Q: What does r2SCAN give for half-Heusler titanium nickel stannide(110) (space group F-43m, No. 216) (non-spin-polarized)?
A: The surface energy is 2.03 J/m2.

Q: What does r2SCAN+U+rVV10 give for Cs2MnCl6(110) (space group Fm-3m, No. 225)?
A: The surface energy is 0.22 J/m2.

Task: estimate the r2SCAN result for the (20-21) surface of BeWN2 (space group P63mc) (remark: may be polar).
Answer: surface energy 2.64 J/m2

Task: estimate the r2SCAN result for the (10-10) surface of LiMgH3 (space group R3c).
Answer: surface energy 0.67 J/m2

Task: estimate the r2SCAN result for Be2Sc2CO3(201) (space group P2_1, No. 4).
Answer: surface energy 1.38 J/m2

Q: What does r2SCAN give for orthorhombic nickel monogermanide(111) (space group Pnma, No. 62) (non-spin-polarized)?
A: The surface energy is 1.43 J/m2.

Q: What does r2SCAN give for the (110) surface of Be4Ga2Ge3SiN10 (space group C2) (remark: may be polar)?
A: The surface energy is 3.37 J/m2.

Q: What does r2SCAN+rVV10 give for CdSnSb2(101) (space group I-42d, No. 122)?
A: The surface energy is 0.61 J/m2.

Task: estimate the r2SCAN+rVV10 result for Ba5Bi2O2(102) (space group P4/mmm, No. 123) (remark: may be polar).
Answer: surface energy 0.66 J/m2

Task: estimate the r2SCAN+rVV10 result for the (001) face of HgSe (mercury(II) selenide) (space group Pnma, No. 62).
Answer: surface energy 0.36 J/m2

Q: What does r2SCAN give for Cs3SrPtBi(011) (space group Pmn2_1, No. 31) (remark: may be polar)?
A: The surface energy is 0.28 J/m2.

Q: What does r2SCAN give for the (10-3) surface of LiLa3HfTiO9 (space group P21/c)?
A: The surface energy is 1.24 J/m2.

Task: estimate the r2SCAN result for TiMoFe4(331) (space group F-43m, No. 216).
Answer: surface energy 2.70 J/m2

Task: estimate the r2SCAN+U result for SrMn7O8(11-20) (space group P3m1, No. 156).
Answer: surface energy 0.89 J/m2

Task: estimate the r2SCAN result for Zr3N(30-31) (space group P6_322, No. 182).
Answer: surface energy 2.08 J/m2

Q: What does r2SCAN give for YCrRu(001) (space group Imma, No. 74)?
A: The surface energy is 1.65 J/m2.